Simulation summary

Q: What does PBE give for As incorporated on the S sublattice (site 3 of 3) in W<sub>2</sub>S<sub>3</sub>Se in P-6m2, no. 187 (1 in 18)?
A: The theoretical widest gap in the density of states around E<sub>F</sub> is 0.498 eV and the theoretical occupied-unoccupied gap is 0.000 eV.

When Mg0.5Zn0.5O (alloy) is measured, the band gap is 4.5 eV (film).
Q: What does r²SCANh give for N incorporated on the O sublattice in MgZnO<sub>2</sub> in R-3m, no. 166 (1 in 14)?
A: The theoretical widest gap in the density of states around E<sub>F</sub> is 3.042 eV, the theoretical occupied-unoccupied gap is 0.000 eV, the total spin moment m<sub>s</sub> of the cell is 1 Bohr magnetons and the max. atomic spin moment m<sub>s</sub> is 0.394 Bohr magnetons.